Computed values

Compound & System & Method & Remark & Result \\
\hline
Si(100)-(2×1), with one H on each dimer atom & band of the Si-H stretch of SiH bonded to three Si (8 modes per cell), 1.2 nm² cell & DFT-PBEsol & - & intensity-weighted average harmonic wavenumber 2098 cm-1 \\
amorphous SiO2 with 4.1 OH per nm² & band of the rock of CH2 bonded to C and Si (mixed with the rock of CH3 bonded to C; one mode per cell) at the reacting site after the step O-H* + Si(nPr)Cl3 → O-Si(nPr)Cl2* + HCl, 1.5 nm² cell & rev-vdW-DF2 & such values missed their lab check in r2SCAN+rVV10; one small patch, and a learned potential made the glass; the product may have lower forms & harm. freq. 794 cm-1 \\